CrGaB2O6 (R-3) was studied in LAK, where its largest spin moment on one atom equals 2.875 μB. Fr2AsP2 (Fmmm) was studied in HSE, where its calculated widest gap near the Fermi level equals 1.154 eV and its calculated gap between filled and empty levels equals 1.154 eV. CaAg2S2 (calcium silver sulfide) (P-3m1) was studied in r²SCAN, where its mean electron effective mass equals 0.20 m_e. Within rVV10, TaMoSe4 (Cm) is found to have a calculated band gap of 0.0 eV. Ta8Au intermetallic (I4/mmm) was studied in PET-OMAD-S (machine-learned potential), where its lowest optical phonon at the zone centre (negative if imaginary) equals 67.17 cm⁻¹. Neutral Sn_{Au} in Na2AuSn3 intermetallic (P63/mmc) (24-atom supercell, referenced to the pure elements) was studied in r²SCAN, where its formation energy equals 1.4 eV. Neutral Mg_{Nb} (6-fold site) in Mg2Nb2O7 (magnesium niobium oxide) (P-1) (44-atom supercell, referenced to the pure elements) was studied in r2SCAN+D3(BJ)-ATM, where its formation energy equals 8.2 eV. The (1 0 0) face of NpRh2Ge2 (neptunium rhodium germanide) (I4/mmm) (4.0 Å slab) was studied in r²SCAN, where its density of states within about 0.2 eV of the Fermi level equals 0.751 states/eV per atom and its spin polarisation near the Fermi level equals 26.82 %.